Calculated properties

Task: estimate the hybrid DFT (HSE06) result for TaYN2 (space group No. 156) (P3m1 order with 38% unlike pairs).
Answer: density of states within about 0.4 eV of the Fermi level 0.113 states/eV per atom

Task: estimate the BLYP result for BiIrLaO6 (space group No. 163).
Answer: density of states within about 0.4 eV of the Fermi level 0.431 states/eV per atom, spin polarisation near the Fermi level -26.98 % and largest spin moment on one atom 0.573 μB